YIrIn4Ga (space group P4/mmm) / r2SCAN / N(E$_{F}$): 0.32 per eV per atom
Ag$_{3}$AuZn$_{4}$ (space group I4/mmm) / r2SCAN / N(E$_{F}$): 0.22 per eV per atom
Cr5MnCo6 (space group Cmmm) / r2SCAN / N(E$_{F}$): 0.59 per eV per atom
CaZn$_{2}$Ga$_{6}$ (space group P4/mmm) / r2SCAN / N(E$_{F}$): 0.42 per eV per atom
Zr$_{4}$WC$_{5}$ (space group R-3m) / r2SCAN / N(E$_{F}$): 0.24 per eV per atom
AmSe2I2 (space group P-1) / r2SCAN+rVV10 / N(E$_{F}$): 0.30 per eV per atom
La$_{5}$Ge$_{2}$Se$_{2}$ (space group Cmce) / r2SCAN+rVV10 / N(E$_{F}$): 0.60 per eV per atom
CrGeON (space group P4/mmm) / r2SCAN / N(E$_{F}$): 0.31 per eV per atom
ordered Mg$_{2}$PtIn$_{0.5}$Al$_{0.5}$ (space group P-6m2) / r2SCAN / N(E$_{F}$): 0.30 per eV per atom
VFeCoZn (space group F-43m) / r2SCAN / N(E$_{F}$): 0.40 per eV per atom
Sr$_{2}$RhAu (space group Amm2) / r2SCAN / N(E$_{F}$): 0.26 per eV per atom
ScNi2B2C (space group I4/mmm) / r2SCAN / N(E$_{F}$): 0.54 per eV per atom
BaAg$_{6}$Al$_{4}$ (space group P-6m2) / r2SCAN / N(E$_{F}$): 0.42 per eV per atom
SrNi$_{3}$B (space group Imma) / r2SCAN / N(E$_{F}$): 0.39 per eV per atom
La$_{2}$GeS (space group R-3m) / r2SCAN+rVV10 / N(E$_{F}$): 0.23 per eV per atom
Y$_{3}$MgIr$_{8}$ (space group R3m) / r2SCAN / N(E$_{F}$): 0.80 per eV per atom
Cr$_{3}$Se$_{8}$ (space group R-3) / r2SCAN / N(E$_{F}$): 0.026 per eV per atom
Co4Al3Si (space group P4/mmm) / r2SCAN / N(E$_{F}$): 0.29 per eV per atom
La$_{2}$ZnGa (space group P4/mmm) / r2SCAN / N(E$_{F}$): 0.97 per eV per atom
MgHf$_{2}$Pt$_{2}$ (space group P4/mbm) / r2SCAN / N(E$_{F}$): 0.63 per eV per atom
FeH3 (space group Pm-3m) / r2SCAN / N(E$_{F}$): 0.30 per eV per atom
Mo$_{6}$ZnSi (space group Pm-3) / r2SCAN / N(E$_{F}$): 0.40 per eV per atom
Li$_{3}$SmBi$_{2}$ (space group P-3m1) / r2SCAN / N(E$_{F}$): 0.026 per eV per atom
Ba$_{3}$Sn$_{5}$ (space group Fdd2) / r2SCAN / N(E$_{F}$): 0.31 per eV per atom
HfNbSi (space group P4/nmm) / r2SCAN / N(E$_{F}$): 0.40 per eV per atom
Ba$_{2}$MgPd$_{2}$Al (space group Ibam) / r2SCAN+rVV10 / N(E$_{F}$): 0.67 per eV per atom
Ca2Ir3Al (space group R-3m) / r2SCAN / N(E$_{F}$): 0.62 per eV per atom
YFeSn$_{3}$ (space group Cmmm) / r2SCAN / N(E$_{F}$): 0.45 per eV per atom
USc2NbC4 (space group P2/m) / r2SCAN / N(E$_{F}$): 0.46 per eV per atom
TaRhP (space group Pnma) / r2SCAN / N(E$_{F}$): 0.56 per eV per atom
Hf3Rh4 (space group R-3) / r2SCAN / N(E$_{F}$): 0.59 per eV per atom
SrMgRh (space group Pnma) / r2SCAN / N(E$_{F}$): 0.44 per eV per atom